Computed values

[PBEsol on HSE06 geometries] rutile SnO₂, gallium dopant on a tin site neighboring an indium dopant on a tin site (Ga_Sn–In_Sn), charge -1, spin 1/2, about Cs symmetry, nucleus: Sn with 6 O at 2.02 to 2.10 Å, 3.77 Å from the atom with the most spin (remark: the isotropic part lacks core polarization): isotropic ¹¹⁹Sn hyperfine coupling constant A_iso = 30.4 MHz, anisotropic part (A∥ − a)/2 of the ¹¹⁹Sn hyperfine interaction = -0.33 MHz